Relaxed structures from a DFT study of an O vacancy near the interface of Al2O3 on As-terminated GaAs(001)

They can include metastable forms and reference structures, such as a clean host or a free molecule. Learned potentials proposed many of the starting structures, and made any amorphous part.

A periodic cell (Al56As56Ga48H4O77, charge +1, net moment 1 μB), relaxed in r2SCAN:
241
Lattice="11.3358 0 0 0 11.3358 0 -0.0883 -0.3394 31.3893" pbc="T T T"
As 9.641 3.488 0.044
As 3.643 3.536 0.25
As 1.175 6.555 0.247
As 7.557 7.329 0.318
As 0.882 0.433 0.4
H 0.108 5.487 0.441
As 10.346 10.037 0.581
As 4.865 10.178 0.786
As 6.58 0.605 0.942
Ga 8.605 5.303 1.404
Ga 11.184 2.537 1.618
Ga 2.732 5.28 1.692
Ga 5.4 2.704 1.751
Ga 0.067 8.09 1.802
Ga 5.921 8.2 1.898
Ga 2.767 11.052 1.907
Ga 8.603 10.955 2.102
As 7.097 3.995 2.995
As 4.26 6.753 3.043
As 1.336 3.87 3.146
As 9.878 6.695 3.11
As 1.466 9.499 3.249
As 4.146 1.2 3.286
As 9.96 1.191 3.295
As 7.168 9.559 3.465
Ga 5.677 5.348 4.493
Ga 8.434 2.597 4.575
Ga 11.301 5.314 4.556
Ga 2.896 8.09 4.614
Ga 0.026 10.992 4.625
Ga 2.736 2.576 4.683
Ga 8.585 8.06 4.711
Ga 5.627 11.066 4.664
As 7.077 1.143 6.02
As 9.882 3.947 6.02
As 4.255 3.976 5.991
As 1.423 6.702 5.991
As 7.06 6.7 6.032
As 4.24 9.581 6.026
As 9.966 9.567 6.045
As 1.4 1.077 6.064
Ga 5.649 2.547 7.421
Ga 11.295 2.498 7.432
Ga 2.84 5.342 7.447
Ga 0.046 8.144 7.426
Ga 5.676 8.176 7.427
Ga 8.506 11.01 7.412
Ga 8.483 5.324 7.465
Ga 2.831 10.998 7.461
As 4.262 1.106 8.836
As 1.407 3.905 8.836
As 9.929 6.756 8.832
As 7.096 9.591 8.835
As 9.904 1.079 8.856
As 7.067 3.915 8.868
As 4.25 6.778 8.851
As 1.421 9.563 8.856
Ga -0.013 5.321 10.247
Ga 5.691 11.033 10.245
Ga 2.837 2.506 10.26
Ga 8.488 2.495 10.269
Ga 5.676 5.371 10.257
Ga 2.834 8.175 10.282
Ga 8.515 8.165 10.25
Ga -0.017 10.965 10.252
As 1.415 1.05 11.631
As 4.262 9.624 11.647
As 7.114 1.073 11.702
As 4.261 3.963 11.656
As 9.867 3.952 11.673
As 1.414 6.72 11.666
As 7.116 6.751 11.689
As 9.895 9.568 11.696
Ga 11.28 2.456 12.966
Ga 5.736 2.591 13.036
Ga 5.704 8.228 13.021
Ga 2.846 5.347 13.111
Ga 11.284 8.082 13.061
Ga 2.855 11.026 13.085
Ga 8.476 5.334 13.197
Ga 8.503 10.976 13.164
As 4.304 1.216 14.407
As 1.375 3.819 14.365
As 1.418 9.489 14.398
As 9.958 1.101 14.484
As 4.347 6.823 14.467
As 7.067 3.893 14.644
As 9.926 6.733 14.623
As 7.039 9.543 14.568
Ga 5.7 -0.159 15.844
Ga 0.044 10.905 15.795
Ga 2.907 2.63 15.852
Ga 11.266 5.067 15.873
Ga 2.869 8.184 15.864
Ga 8.562 2.438 16.048
Ga 5.556 5.327 16.006
Ga 8.515 8.189 16.064
As 1.95 6.115 16.972
As 1.909 0.654 17.093
As 9.524 10.123 17.074
As 3.761 10.232 17.107
As 10.202 3.567 17.448
As 3.726 4.386 17.411
As 7.06 1.027 17.519
As 7.132 6.617 17.51
H 5.97 2.122 17.709
H 1.548 6.41 18.388
Al 8.803 5.156 18.614
Al 10.057 9.789 19.313
Al 1.21 0.75 19.439
Al 4.387 10.175 19.455
Al 6.357 7.322 19.708
O 9.859 5.986 19.77
O 0.402 10.543 19.754
O 5.304 8.749 19.997
O 5.306 0.274 20.13
O 8.19 4.288 20.143
O 10.777 8.341 20.063
O 2.913 9.445 20.119
O 8.443 10.092 20.118
Al 7.258 0.062 20.298
O 2.62 1.674 20.28
O 0.111 1.891 20.286
O 4.898 6.338 20.307
O 2.021 7.196 20.347
Al 1.164 8.938 20.331
O 5.369 3.241 20.49
O 8.166 1.57 20.56
Al 3.742 7.815 20.551
Al 4.359 1.703 20.662
Al 7.183 3.052 20.766
O 7.754 7.626 20.754
O 2.751 4.401 20.949
Al 1.45 2.999 20.981
O 0.329 4.437 20.953
Al 9.871 4.655 21.029
Al 4.469 4.792 21.022
Al 9.564 7.317 20.959
Al 1.523 5.709 21.141
Al 9.931 1.569 21.197
Al 7.838 9.142 21.795
O 9.676 3.122 22.084
O 1.003 9.143 22.134
O 7.186 10.841 22.113
O 10.221 0.192 22.171
O 9.667 5.963 22.247
O 9.515 8.75 22.262
O 4.457 1.793 22.447
O 3.709 7.795 22.354
O 6.984 3.03 22.563
Al 10.79 9.942 22.558
O 4.777 4.808 22.794
O 1.317 6.424 22.766
O 4.151 10.285 22.873
Al 2.067 8.037 23.022
O 6.67 8.469 23.102
Al 5.33 3.163 23.157
Al 4.935 8.808 23.151
Al 8.536 2.999 23.422
Al 4.226 0.458 23.593
Al 7.447 0.055 23.776
Al 1.432 2.079 23.865
O 1.722 3.745 23.892
Al 9.49 5.92 23.977
O 8.561 1.419 24.14
Al 1.358 5.372 24.198
O 11.086 10.311 24.278
O 8.499 4.431 24.422
O 5.845 0.467 24.467
O 2.767 1.007 24.474
O 8.659 7.365 24.506
O 11.253 1.711 24.703
Al 4.558 5.211 24.694
O 2.069 8.671 24.692
O 8.617 10.355 24.65
Al 9.965 0.375 24.771
O 4.997 3.38 24.835
O 2.9 6.027 24.838
Al 6.759 7.65 24.78
O 11.012 5.614 24.853
O 4.966 8.249 24.855
O 6.268 5.932 25.057
Al 9.083 8.826 25.427
Al 0.741 9.583 25.493
Al 3.562 8.843 25.753
Al 7.476 4.857 25.861
O 4.075 10.5 26.075
Al 5.544 0.141 26.198
Al 2.733 0.546 26.251
O 7.506 8.508 26.301
O 10.696 8.725 26.354
Al -0.075 2.003 26.506
O 4.187 4.936 26.544
O 10.157 0.553 26.608
Al 4.778 3.292 26.637
Al 10.756 5.196 26.621
O 1.595 10.588 26.553
O 8.889 5.638 26.66
Al 2.829 6.005 26.698
O 4.454 1.468 26.824
O 1.698 1.996 26.785
O 6.981 -0.039 27.048
O 10.542 3.507 27.025
O 6.56 3.742 26.951
O 1.148 5.586 26.992
O 3.226 7.727 27.057
Al 7.638 8.426 28.03
Al 11.061 8.68 28.173
Al 10.273 0.306 28.373
O 3.705 3.117 28.426
Al 8.761 5.699 28.433
Al 1.769 2.429 28.546
O 7.341 6.764 28.529
O 10.512 5.594 28.612
O 11.202 1.772 28.679
Al 6.788 3.567 28.747
O 1.032 7.637 28.705
O 9.34 8.594 28.662
Al 6.919 0.129 28.767
Al 4.408 1.4 28.785
Al 2.931 7.765 28.834
O 0.107 10.324 28.772
O 8.441 4.06 28.924
Al 1.015 5.755 28.921
O 2.915 5.882 28.901
O 5.096 -0.236 29.021
O 2.62 0.893 29.021
O 6.201 1.93 29.019
Al 10.512 3.527 29.062
O 8.76 -0.004 29.227
O 1.023 3.919 29.163
O 7.041 9.526 29.304
O 5.64 4.862 29.385
O 4.773 7.782 29.406
O 2.91 9.465 29.441
Al 3.895 4.48 29.597
Al 1.704 10.773 29.561
Al 6.067 6.57 29.799
Al 4.735 9.559 29.806
Al 8.746 9.679 30.048
H 6.854 0.428 30.866

A periodic cell (Al56As56Ga48H4O77), relaxed in r2SCAN:
241
Lattice="11.3358 0 0 0 11.3358 0 -0.0883 -0.3394 31.3893" pbc="T T T"
As 9.645 3.529 0.07
As 3.648 3.569 0.25
As 1.168 6.569 0.259
As 0.883 0.444 0.415
H 0.098 5.502 0.449
As 7.551 7.323 0.361
As 10.339 10.062 0.583
As 4.868 10.192 0.792
As 6.577 0.624 0.951
Ga 8.58 5.306 1.431
Ga 11.175 2.546 1.631
Ga 2.725 5.293 1.698
Ga 5.386 2.719 1.753
Ga 0.052 8.094 1.806
Ga 5.908 8.2 1.908
Ga 2.761 11.056 1.915
Ga 8.589 10.965 2.108
As 7.081 3.992 3.02
As 9.864 6.702 3.127
As 4.245 6.761 3.062
As 1.332 3.874 3.156
As 4.138 1.204 3.295
As 9.95 1.193 3.309
As 1.453 9.501 3.258
As 7.156 9.563 3.474
Ga 5.659 5.347 4.507
Ga 8.418 2.591 4.588
Ga 11.288 5.314 4.563
Ga 2.875 8.088 4.626
Ga 0.012 10.99 4.635
Ga 2.723 2.573 4.692
Ga 8.568 8.062 4.722
Ga 5.614 11.065 4.671
As 7.062 1.136 6.035
As 9.868 3.943 6.03
As 4.239 3.971 6.005
As 1.407 6.697 6.005
As 7.044 6.698 6.044
As 4.225 9.578 6.035
As 1.386 1.071 6.075
As 9.951 9.564 6.058
Ga 5.63 2.537 7.433
Ga 11.276 2.489 7.441
Ga 0.026 8.135 7.438
Ga 5.655 8.167 7.438
Ga 8.488 11.001 7.425
Ga 2.82 5.332 7.459
Ga 8.465 5.315 7.474
Ga 2.814 10.988 7.472
As 4.244 1.093 8.848
As 1.388 3.891 8.847
As 9.91 6.743 8.843
As 7.076 9.58 8.846
As 9.886 1.068 8.867
As 7.051 3.903 8.879
As 4.232 6.765 8.861
As 1.404 9.549 8.867
Ga 2.813 2.487 10.271
Ga 8.464 2.478 10.283
Ga 11.3 5.303 10.258
Ga 5.653 5.352 10.268
Ga 8.493 8.149 10.259
Ga 2.812 8.155 10.295
Ga 11.3 10.95 10.262
Ga 5.67 11.018 10.259
As 1.395 1.029 11.644
As 7.09 1.056 11.718
As 4.238 3.94 11.663
As 9.849 3.929 11.682
As 1.393 6.694 11.678
As 7.093 6.733 11.693
As 9.876 9.549 11.7
As 4.236 9.608 11.655
Ga 11.258 2.431 12.985
Ga 5.676 8.206 13.026
Ga 5.697 2.563 13.057
Ga 2.817 5.309 13.126
Ga 11.264 8.063 13.068
Ga 2.83 11.001 13.105
Ga 8.451 5.311 13.197
Ga 8.489 10.956 13.173
As 4.269 1.187 14.434
As 1.362 3.773 14.39
As 1.389 9.464 14.412
As 9.945 1.068 14.5
As 4.314 6.796 14.463
As 7.043 3.873 14.641
As 9.91 6.701 14.615
As 7.019 9.519 14.561
Ga 0.047 10.889 15.839
Ga 2.846 2.546 15.921
Ga 11.239 5.031 15.875
Ga 2.846 8.155 15.871
Ga 5.683 11.141 15.853
Ga 8.537 2.416 16.043
Ga 5.512 5.293 15.997
Ga 8.502 8.163 16.044
As 1.925 6.078 16.978
As 9.501 10.078 17.07
As 3.748 10.179 17.1
As 1.879 0.571 17.202
As 10.173 3.538 17.441
As 3.706 4.352 17.418
As 7.037 1.022 17.509
As 7.103 6.606 17.482
H 5.942 2.114 17.668
H 1.498 6.363 18.391
Al 8.772 5.122 18.594
Al 9.979 9.726 19.318
Al 4.236 10.217 19.481
Al 1.407 0.47 19.688
O 9.826 5.968 19.728
Al 6.351 7.341 19.661
O 10.791 8.257 19.999
O 5.04 8.675 19.958
O 2.55 10.155 20.047
O 0.115 10.552 19.963
O 5.329 0.214 20.125
O 8.212 4.25 20.117
O 8.373 10.05 20.109
Al 7.248 0.054 20.321
O 2.724 1.673 20.266
O 2.125 7.325 20.33
Al 1.111 9.004 20.344
O 0.215 1.748 20.361
O 5.044 6.23 20.351
O 5.44 3.183 20.465
O 8.225 1.52 20.577
Al 4.419 1.668 20.677
Al 3.859 7.533 20.657
O 7.719 7.64 20.731
Al 7.247 3.007 20.771
O 0.372 4.431 20.856
O 2.825 4.487 20.894
Al 9.553 7.29 20.92
Al 9.921 4.634 20.985
Al 4.545 4.689 21.036
Al 1.555 5.708 21.05
Al 1.486 2.892 21.118
Al 10.022 1.52 21.238
Al 7.842 9.145 21.805
O 9.716 3.118 22.053
O 1.01 9.079 22.144
O 7.195 10.843 22.129
O 9.687 5.957 22.21
O 9.533 8.752 22.191
O 10.172 0.225 22.402
O 3.753 7.773 22.393
O 4.563 1.772 22.45
Al 10.813 9.926 22.533
O 7.038 3.052 22.558
O 1.375 6.357 22.716
O 4.812 4.757 22.806
O 4.171 10.283 22.844
Al 2.087 7.981 23.039
O 6.684 8.458 23.093
Al 5.403 3.129 23.205
Al 4.962 8.827 23.187
Al 8.591 3.03 23.407
Al 4.237 0.453 23.589
Al 1.539 2.242 23.667
Al 7.475 0.094 23.784
Al 9.522 5.962 23.948
O 8.565 1.471 24.154
Al 1.405 5.379 24.227
O 11.109 10.221 24.262
O 2.801 1.042 24.445
O 8.545 4.467 24.404
Al 10.055 0.404 24.536
O 5.868 0.49 24.451
O -0.01 1.729 24.505
O 1.756 3.754 24.475
O 8.7 7.411 24.482
O 8.651 10.38 24.608
Al 4.592 5.215 24.686
O 2.104 8.664 24.68
O 11.044 5.704 24.832
O 2.962 6.123 24.786
Al 6.801 7.679 24.795
O 5.076 3.398 24.871
O 5.011 8.297 24.889
O 6.306 5.959 25.046
Al 9.141 8.877 25.407
Al 0.779 9.568 25.489
Al 7.507 4.871 25.845
Al 3.576 8.89 25.764
O 4.117 10.538 26.036
Al 5.567 0.186 26.18
Al 2.746 0.566 26.192
Al 0.005 2.099 26.239
O 7.575 8.532 26.309
O 10.735 8.737 26.367
O 10.281 0.641 26.495
O 4.202 4.982 26.518
O 1.691 10.532 26.536
Al 10.805 5.223 26.59
O 8.923 5.65 26.647
Al 2.857 6.061 26.638
Al 4.787 3.331 26.67
O 4.472 1.49 26.821
O 1.679 1.928 26.827
O 7.004 -0.012 27.022
O 10.63 3.521 26.967
O 6.588 3.793 26.966
O 1.182 5.666 26.987
O 3.255 7.762 27.064
Al 7.703 8.462 28.041
Al 11.115 8.728 28.168
Al 10.333 0.398 28.257
O 3.829 3.166 28.403
Al 8.799 5.711 28.412
Al 1.647 2.381 28.567
O 10.546 5.597 28.604
O 7.404 6.803 28.555
Al 6.955 0.17 28.736
Al 6.824 3.589 28.749
O 1.064 7.672 28.729
O 9.402 8.638 28.669
O 0.143 10.391 28.736
Al 4.428 1.435 28.762
O 11.189 1.82 28.825
Al 2.963 7.788 28.839
O 8.494 4.065 28.909
Al 1.055 5.781 28.903
O 2.949 5.918 28.945
O 5.124 -0.207 29.013
O 6.252 1.945 29.019
O 8.82 0.076 29.136
O 2.639 0.949 29.081
Al 10.525 3.564 29.073
O 1.055 3.951 29.152
O 7.123 9.589 29.303
O 5.69 4.898 29.404
O 4.82 7.831 29.4
O 2.929 9.496 29.449
Al 3.937 4.506 29.587
Al 1.725 10.809 29.568
Al 6.106 6.607 29.807
Al 4.743 9.603 29.806
Al 8.84 9.8 29.98
H 6.871 0.431 30.88

A periodic cell (Al56As56Ga48H4O77), relaxed in r2SCAN:
241
Lattice="11.3358 0 0 0 11.3358 0 -0.0883 -0.3394 31.3893" pbc="T T T"
As 9.64 3.493 0.047
As 3.659 3.546 0.266
As 1.146 6.548 0.27
As 7.555 7.319 0.336
As 0.888 0.429 0.4
H 0.079 5.486 0.484
As 10.346 10.04 0.585
As 4.867 10.174 0.783
As 6.579 0.605 0.956
Ga 8.592 5.291 1.407
Ga 11.175 2.529 1.618
Ga 2.719 5.279 1.699
Ga 5.393 2.698 1.767
Ga 0.054 8.083 1.817
Ga 5.913 8.19 1.897
Ga 2.765 11.043 1.906
Ga 8.596 10.948 2.107
As 7.089 3.987 3.011
As 4.249 6.748 3.052
As 9.86 6.688 3.122
As 1.327 3.859 3.152
As 4.137 1.187 3.296
As 9.953 1.182 3.302
As 1.458 9.494 3.257
As 7.158 9.548 3.469
Ga 5.662 5.338 4.5
Ga 8.423 2.584 4.582
Ga 11.287 5.303 4.559
Ga 2.882 8.079 4.62
Ga 0.015 10.982 4.632
Ga 2.721 2.561 4.688
Ga 8.567 8.048 4.719
Ga 5.616 11.051 4.669
As 7.065 1.129 6.026
As 9.869 3.935 6.026
As 4.24 3.962 5.996
As 1.409 6.689 5.996
As 7.043 6.688 6.042
As 4.228 9.568 6.033
As 1.386 1.062 6.074
As 9.952 9.554 6.051
Ga 5.633 2.531 7.425
Ga 11.277 2.483 7.438
Ga 0.03 8.128 7.432
Ga 5.657 8.16 7.436
Ga 8.491 10.995 7.418
Ga 2.822 5.325 7.451
Ga 8.466 5.308 7.471
Ga 2.817 10.98 7.469
As 4.246 1.088 8.841
As 1.389 3.886 8.839
As 9.912 6.738 8.836
As 7.078 9.576 8.839
As 9.886 1.064 8.862
As 7.051 3.898 8.873
As 4.232 6.759 8.856
As 1.406 9.543 8.862
Ga 2.815 2.483 10.265
Ga 8.465 2.475 10.279
Ga 5.654 5.348 10.263
Ga 11.301 5.298 10.251
Ga 8.496 8.148 10.252
Ga 2.814 8.15 10.291
Ga 11.302 10.947 10.256
Ga 5.672 11.016 10.254
As 1.396 1.027 11.637
As 4.24 9.605 11.65
As 7.089 1.056 11.713
As 4.238 3.937 11.656
As 9.849 3.927 11.677
As 1.393 6.689 11.669
As 7.095 6.733 11.685
As 9.876 9.55 11.692
Ga 11.259 2.43 12.979
Ga 5.684 8.208 13.023
Ga 5.697 2.564 13.054
Ga 2.817 5.306 13.118
Ga 11.263 8.061 13.056
Ga 2.832 10.998 13.098
Ga 8.452 5.315 13.192
Ga 8.49 10.958 13.167
As 4.27 1.185 14.428
As 1.362 3.774 14.384
As 1.39 9.457 14.398
As 9.944 1.069 14.495
As 4.314 6.796 14.45
As 7.043 3.879 14.634
As 9.906 6.712 14.609
As 7.026 9.524 14.56
Ga 0.043 10.879 15.821
Ga 5.686 11.144 15.85
Ga 2.841 2.539 15.914
Ga 11.237 5.043 15.861
Ga 2.849 8.153 15.861
Ga 8.538 2.424 16.037
Ga 5.511 5.301 15.989
Ga 8.506 8.176 16.053
As 1.926 6.08 16.968
As 9.519 10.081 17.088
As 3.752 10.172 17.093
As 1.872 0.548 17.174
As 10.161 3.569 17.429
As 3.706 4.351 17.404
As 7.04 1.032 17.503
As 7.08 6.636 17.485
H 5.944 2.124 17.654
H 1.504 6.373 18.381
Al 8.755 5.156 18.578
Al 10.001 9.744 19.345
Al 4.246 10.233 19.477
Al 1.42 0.471 19.657
O 9.789 6.019 19.712
Al 6.358 7.369 19.68
O 10.816 8.271 20.014
O 5.047 8.701 19.986
O 0.126 10.568 20.034
O 5.343 0.224 20.122
O 2.768 1.718 20.074
O 8.218 4.267 20.101
O 8.386 10.067 20.118
O 2.561 10.182 20.058
O 0.211 1.791 20.196
Al 7.271 0.078 20.329
O 2.146 7.351 20.329
O 5.455 3.194 20.448
O 5.048 6.255 20.359
Al 1.132 9.016 20.387
O 8.26 1.538 20.568
Al 4.417 1.682 20.643
O 0.374 4.476 20.717
Al 3.871 7.559 20.687
Al 1.515 2.978 20.808
Al 7.267 3.013 20.752
O 2.825 4.503 20.787
O 7.72 7.67 20.76
Al 9.926 4.668 20.949
Al 9.56 7.324 20.929
Al 4.546 4.694 20.994
Al 1.558 5.734 21.006
Al 10.1 1.562 21.214
Al 7.849 9.179 21.825
O 9.756 3.155 22.031
O 7.206 10.878 22.138
O 9.72 5.979 22.198
O 9.549 8.804 22.199
O 1.019 9.047 22.187
O 10.238 0.295 22.415
O 4.572 1.779 22.422
O 1.621 2.331 22.372
O 3.745 7.789 22.423
O 7.061 3.06 22.541
Al 10.847 9.977 22.539
O 1.383 6.286 22.696
O 4.804 4.755 22.771
O 4.116 10.318 22.944
Al 2.068 7.909 23.089
O 6.668 8.504 23.112
Al 5.418 3.135 23.165
Al 4.937 8.865 23.219
Al 8.623 3.046 23.384
Al 4.206 0.525 23.612
Al 7.484 0.126 23.795
Al 9.55 5.968 23.94
Al 1.55 2.449 24.039
Al 1.4 5.12 24.137
O 8.585 1.499 24.161
O 11.137 10.274 24.276
O 8.55 4.482 24.384
O 5.867 0.514 24.47
O 8.711 7.417 24.47
Al 10.08 0.449 24.569
O 2.863 1.175 24.575
O 8.664 10.402 24.602
O -0.013 1.816 24.7
Al 4.613 5.213 24.657
O 2.924 5.995 24.731
O 2.099 8.632 24.721
O 5.079 3.404 24.84
O 11.065 5.65 24.825
Al 6.801 7.69 24.788
O 4.997 8.292 24.909
O 6.308 5.962 25.031
Al 9.142 8.892 25.393
Al 0.781 9.579 25.5
Al 7.522 4.882 25.83
Al 3.575 8.901 25.792
O 4.127 10.542 26.117
Al 5.582 0.196 26.198
Al 2.767 0.581 26.269
O 7.571 8.544 26.29
O 10.733 8.738 26.363
Al -0.064 2.035 26.476
O 4.192 4.969 26.513
O 1.685 10.557 26.547
O 10.223 0.567 26.556
Al 4.812 3.334 26.644
Al 10.806 5.223 26.588
O 8.928 5.663 26.64
Al 2.826 6.039 26.568
O 1.703 1.993 26.832
O 4.508 1.516 26.862
O 10.576 3.541 27.039
O 6.594 3.8 26.954
O 1.188 5.619 27.012
O 3.245 7.718 27.049
O 7.013 -0.008 27.052
Al 7.686 8.462 28.021
Al 11.1 8.699 28.171
Al 10.307 0.333 28.316
O 3.734 3.156 28.447
Al 8.802 5.727 28.408
O 7.387 6.799 28.525
Al 1.764 2.44 28.576
O 10.545 5.629 28.612
O 11.206 1.797 28.712
Al 6.824 3.604 28.746
O 1.066 7.661 28.723
O 9.382 8.626 28.667
Al 6.954 0.17 28.766
Al 4.441 1.442 28.793
Al 2.967 7.763 28.831
O 0.141 10.351 28.756
O 8.48 4.092 28.921
Al 1.051 5.776 28.927
O 5.135 -0.194 29.048
O 2.65 0.919 29.05
O 6.245 1.968 29.032
Al 10.526 3.556 29.047
O 2.938 5.915 29.022
O 8.802 0.039 29.205
O 1.036 3.942 29.182
O 7.089 9.559 29.303
O 5.671 4.891 29.39
O 4.824 7.82 29.376
O 2.944 9.48 29.426
Al 1.734 10.786 29.549
Al 3.924 4.507 29.623
Al 6.102 6.6 29.782
Al 4.761 9.587 29.793
Al 8.796 9.735 30.019
H 6.868 0.434 30.886

A periodic cell (Al56As56Ga48H4O77, charge +2), relaxed in HSE06:
241
Lattice="11.3358 0 0 0 11.3358 0 -0.0883 -0.3394 31.3893" pbc="T T T"
As 9.625 3.461 0.012
As 3.667 3.454 0.228
As 1.187 6.51 0.214
As 7.605 7.386 0.231
As 0.941 0.44 0.304
H 0.115 5.455 0.436
As 10.417 10.032 0.518
As 4.889 10.17 0.76
As 6.609 0.571 0.926
Ga 8.653 5.332 1.362
Ga 11.22 2.531 1.564
Ga 5.444 2.681 1.749
Ga 2.759 5.244 1.66
Ga 0.111 8.095 1.758
Ga 5.956 8.202 1.857
Ga 2.802 11.057 1.857
Ga 8.665 10.929 2.055
As 7.133 4.011 2.95
As 4.297 6.737 2.988
As 1.355 3.856 3.112
As 9.914 6.707 3.069
As 10 1.187 3.245
As 1.5 9.507 3.205
As 4.169 1.19 3.262
As 7.205 9.557 3.424
Ga 8.471 2.6 4.531
Ga -0.01 5.314 4.525
Ga 5.706 5.344 4.464
Ga 2.933 8.09 4.567
Ga 0.057 10.99 4.593
Ga 5.658 11.06 4.632
Ga 2.758 2.567 4.66
Ga 8.611 8.059 4.685
As 1.422 1.073 6.042
As 7.109 1.147 5.981
As 9.909 3.948 5.99
As 4.279 3.976 5.96
As 1.454 6.707 5.951
As 7.084 6.699 6.004
As 4.271 9.576 5.995
As 9.992 9.57 6.016
Ga -0.017 2.501 7.411
Ga 5.676 2.546 7.392
Ga 2.864 5.346 7.42
Ga 8.507 5.324 7.442
Ga 0.075 8.146 7.399
Ga 5.702 8.175 7.407
Ga 2.859 10.994 7.436
Ga 8.531 11.015 7.386
As 4.287 1.107 8.813
As 9.925 1.085 8.838
As 1.431 3.911 8.815
As 7.089 3.918 8.847
As 4.272 6.78 8.832
As 9.954 6.76 8.809
As 1.444 9.566 8.836
As 7.118 9.596 8.815
Ga 2.861 2.509 10.241
Ga 0.008 5.326 10.23
Ga 5.696 5.373 10.242
Ga 8.539 8.17 10.232
Ga 0.005 10.97 10.235
Ga 5.712 11.038 10.23
Ga 8.507 2.501 10.255
Ga 2.855 8.178 10.266
As 1.435 1.057 11.621
As 4.282 3.965 11.647
As 4.279 9.631 11.638
As 7.132 1.08 11.694
As 9.884 3.961 11.664
As 1.431 6.727 11.656
As 7.139 6.754 11.677
As 9.913 9.578 11.685
Ga 11.296 2.464 12.957
Ga 5.757 2.597 13.034
Ga -0.037 8.091 13.049
Ga 5.726 8.234 13.007
Ga 2.862 5.351 13.098
Ga 2.872 11.034 13.078
Ga 8.493 5.34 13.194
Ga 8.521 10.988 13.157
As 4.321 1.222 14.411
As 1.387 3.831 14.365
As 1.43 9.5 14.397
As 9.976 1.112 14.49
As 4.364 6.824 14.454
As 9.939 6.75 14.624
As 7.055 9.555 14.563
As 7.09 3.894 14.657
Ga 5.717 -0.155 15.846
Ga 2.92 2.641 15.844
Ga 2.881 8.182 15.842
Ga 0.048 10.906 15.8
Ga 11.28 5.088 15.869
Ga 5.572 5.339 15.996
Ga 8.588 2.438 16.069
Ga 8.527 8.21 16.062
As 1.977 6.119 16.966
As 1.936 0.648 17.096
As 3.758 10.237 17.095
As 9.505 10.166 17.08
As 3.731 4.398 17.405
As 7.068 1.025 17.542
As 10.217 3.607 17.471
As 7.118 6.653 17.504
H 5.981 2.122 17.744
H 1.595 6.439 18.383
Al 8.783 5.199 18.593
Al 10.043 9.81 19.32
Al 1.218 0.74 19.436
Al 4.373 10.209 19.436
Al 6.342 7.365 19.702
O 9.806 6.045 19.761
O 0.388 10.568 19.772
O 5.283 8.786 19.989
O 5.275 0.305 20.128
O 8.175 4.317 20.123
O 10.768 8.374 20.082
O 2.901 9.509 20.142
O 8.428 10.11 20.119
Al 7.262 0.096 20.258
O 2.606 1.768 20.275
O 0.149 1.943 20.27
O 4.881 6.387 20.302
O 2.01 7.263 20.356
Al 1.152 8.98 20.359
O 8.185 1.597 20.54
O 5.351 3.256 20.529
Al 1.455 3.179 20.57
Al 3.734 7.874 20.562
Al 4.344 1.714 20.69
Al 7.191 3.067 20.741
O 2.725 4.48 20.849
O 7.724 7.663 20.768
O 0.315 4.516 20.851
Al 9.839 4.703 20.997
Al 4.455 4.834 20.98
Al 9.535 7.363 20.963
Al 1.5 5.787 21.13
Al 9.947 1.611 21.179
Al 7.813 9.187 21.788
O 10.256 0.228 22.122
O 9.685 3.164 22.058
O 7.161 10.886 22.094
O 9.686 5.996 22.235
O 0.977 9.153 22.165
O 9.486 8.793 22.267
O 3.695 7.845 22.362
O 4.421 1.791 22.476
O 6.997 3.046 22.531
Al 10.768 9.98 22.565
O 4.729 4.82 22.756
O 1.337 6.412 22.779
Al 2.054 8.055 23.042
O 4.06 10.323 22.99
Al 5.334 3.188 23.069
O 6.636 8.53 23.106
Al 4.902 8.866 23.176
Al 8.544 3.009 23.398
Al 4.194 0.505 23.682
Al 7.422 0.065 23.765
O 1.669 3.65 23.879
Al 9.497 5.929 23.963
O 8.543 1.428 24.122
Al 1.356 5.312 24.182
O 11.047 10.338 24.294
O 8.497 4.446 24.394
O 5.831 0.425 24.517
O 8.641 7.366 24.479
O 8.585 10.368 24.64
O 2.839 1.017 24.712
Al 4.56 5.202 24.664
O 2.051 8.671 24.721
Al 9.913 0.379 24.829
Al 1.523 2.208 24.754
O 5.076 3.386 24.76
O 11.011 5.577 24.842
O 2.893 5.96 24.838
Al 6.737 7.67 24.755
O 11.167 1.724 24.866
O 4.947 8.268 24.862
O 6.248 5.947 25.033
Al 9.061 8.831 25.397
Al 0.707 9.587 25.494
Al 7.491 4.9 25.826
Al 3.551 8.824 25.781
Al 5.557 0.101 26.249
O 7.48 8.525 26.257
O 10.662 8.709 26.338
O 4.084 10.448 26.274
Al 2.781 0.455 26.525
Al 4.915 3.263 26.525
O 4.172 4.834 26.515
O 1.602 2.14 26.635
Al 10.733 5.193 26.622
O 8.889 5.677 26.634
O 1.53 10.589 26.577
O 10.005 0.489 26.68
Al 11.054 1.958 26.681
Al 2.83 5.934 26.709
O 4.53 1.504 26.849
O 6.617 3.764 26.923
O 1.139 5.523 26.977
O 3.228 7.66 27.038
O 6.975 -0.081 27.116
O 10.427 3.526 27.094
Al 7.58 8.453 27.984
Al 11.006 8.627 28.163
Al 10.203 0.22 28.439
Al 8.742 5.771 28.407
O 7.275 6.779 28.445
Al 1.769 2.479 28.463
O 3.581 3.081 28.497
O 2.584 0.795 28.6
O 11.193 1.711 28.587
O 10.495 5.649 28.585
O 9.275 8.557 28.646
Al 6.789 3.615 28.74
O 1.024 7.622 28.672
Al 6.903 0.133 28.827
Al 4.431 1.454 28.786
Al 2.925 7.743 28.808
O 0.061 10.261 28.761
Al 0.997 5.748 28.907
O 2.898 5.847 28.868
O 6.209 1.981 29.003
O 8.415 4.152 28.951
O 5.078 -0.173 29.099
Al 10.451 3.575 29.072
O 0.957 3.901 29.136
O 8.71 -0.084 29.314
O 6.944 9.487 29.293
O 5.604 4.868 29.364
O 4.735 7.761 29.403
O 2.926 9.459 29.369
Al 1.696 10.735 29.416
Al 3.869 4.464 29.613
Al 6.05 6.579 29.754
Al 4.758 9.55 29.778
Al 8.651 9.551 30.113
H 6.834 0.487 30.854
